Simulation summary

Crystal & Symmetry & System & Functional & Remark & Result \\
\hline
Ba2LaTaO6 (barium lanthanum tantalum oxide) & R-3 & biaxial ε∥ = +1.2%, (10-10) plane & DFT-HSE06 & without LO-TO splitting & top optical phonon 785 cm-1 \\
Ag2CuGeTe4 & I-42m & - & DFT-r2SCAN & - & density 6.106 g/cm³; mean distance to the nearest neighbour 2.622 Å; lattice constant a 5.991 Å; lattice constant c 13.06 Å; mean distance from the Cu site to its 4 nearest neighbours 2.566 Å \\